With LDA, we obtain for Y4N2STeSe in P-1, triclinic (P-1-ordered, unlike-pair fraction 80%) (remark: doubtful: it includes the strain energy of another functional's geometry) a formation energy of -1.96 eV/atom.